First-principles data

| compound | symmetry | case | method | result |
|---|---|---|---|---|
| Mn₃CrTe₆ | P3̄1c | - | r²SCAN | largest atomic moment 4.16 μB; magnetisation 0.67 T; size of the spin polarisation at Fermi level 94 %; lead of parallel spins over the best other order 85 meV per magnetic atom |
| PNO5 | P21 | - | r2SCAN+rVV10 | density 2.53 g/cm³; energy above competing phases 17 meV/atom; cohesive energy 4.40 eV/atom |
| Si2O3NH | R3m | - | r2SCAN+rVV10 | volume 15.2 Å³ per atom |
| Ba₂ZrPoO₆(210) | Fm3̄m | - | r²SCAN | surface energy 0.97 J/m² |
| Li₄InO₂ | P3m1 | - | r²SCAN | density 3.74 g/cm³; energy above competing phases 153 meV/atom; cohesive energy 3.60 eV/atom; states at Fermi level 0.09 per eV per atom |
| CoRh₂ | Pnma | - | r²SCAN | bulk modulus 239 GPa |
| LiVO₂ | I4₁/amd | - | r2SCAN+U | spin polarisation of a current along its best direction 0.00 %; largest altermagnetic splitting 0.00 eV; mean altermagnetic splitting 0.000 eV; lead of the best altermagnetic order over the best other -3.8 meV per magnetic atom |
| MnAl12 | Im-3 | (111) surface | r²SCAN | surface energy 1.17 J/m² |
| Ag4PtSe3 | P3 | - | r2SCAN+rVV10 | formation energy -0.16 eV per atom |
| Ca2TiReO6 | P21/c | - | r²SCAN | net magnetic moment 0.00 μB per atom |
| Mg₂As₂O₇ | Fd3̄m | - | r²SCAN | shear modulus 141 GPa; Young's modulus 344 GPa |
| Rb₈Ag₂WS₈ | C2 | - | r²SCAN | density 3.24 g/cm³; energy above competing phases 41 meV/atom; cohesive energy 3.33 eV/atom |